Task: estimate the DFT-r2SCAN result for yttrium manganite (P6_3cm, #185).
Answer: shear elastic modulus 77 GPa and Young's modulus E 201 GPa

Task: estimate the DFT-r2SCAN result for MnFe (Pmmn, #59).
Answer: shear elastic modulus 81 GPa and Young's modulus E 198 GPa

Q: What does r²SCAN+rVV10 give for Sr3Pm3TlSnN2 (R-3m, #166)?
A: The shear elastic modulus is 50 GPa and the Young's modulus E is 119 GPa.

Q: What does DFT-r2SCAN give for BaMnIn3 (Pm-3m, #221)?
A: The shear elastic modulus is 27 GPa and the Young's modulus E is 66 GPa.

Q: What does DFT-r2SCAN give for antifluorite rubidium monoxide?
A: The shear elastic modulus is 11 GPa and the Young's modulus E is 28 GPa.

Q: What does r²SCAN+U give for RbTlFeCrVO5(PO4) (C2/m, #12)?
A: The shear elastic modulus is 25 GPa and the Young's modulus E is 62 GPa.

Task: estimate the DFT-r2SCAN result for MgMn2C (P6_3/mmc, #194).
Answer: shear elastic modulus 73 GPa and Young's modulus E 177 GPa

Q: What does DFT-r2SCAN give for 2H-niobium diselenide (P6_3/mmc, #194)?
A: The shear elastic modulus is 19 GPa and the Young's modulus E is 48 GPa.

Task: estimate the DFT-r2SCAN result for CaSmCoRuSi2 (P4/nmm, #129).
Answer: shear elastic modulus 51 GPa and Young's modulus E 126 GPa

Task: estimate the r²SCAN+U result for CuTi2O5 (C2/c, #15).
Answer: shear elastic modulus 68 GPa and Young's modulus E 180 GPa

Q: What does DFT-r2SCAN give for Lu6Co19Ru4 (F-43m, #216)?
A: The shear elastic modulus is 56 GPa and the Young's modulus E is 151 GPa.

Q: What does DFT-r2SCAN give for SrNi2H6 (P6/mmm)?
A: The shear elastic modulus is 40 GPa and the Young's modulus E is 100 GPa.

Q: What does r²SCAN+rVV10 give for zinc tin arsenide (R3m, #160)?
A: The shear elastic modulus is 33 GPa and the Young's modulus E is 83 GPa.
In experiments on ZnSnAs2 (I-42d), the Young's modulus is 97.7 GPa.

Task: estimate the DFT-r2SCAN result for YCuO2 (P4/mmm, #123).
Answer: shear elastic modulus 59 GPa and Young's modulus E 158 GPa

Task: estimate the DFT-r2SCAN result for Sc3Fe3Si2B (P-62m, #189).
Answer: shear elastic modulus 79 GPa and Young's modulus E 191 GPa

Task: estimate the DFT-r2SCAN result for CoNi3Pt2 (P4/mmm).
Answer: shear elastic modulus 88 GPa and Young's modulus E 234 GPa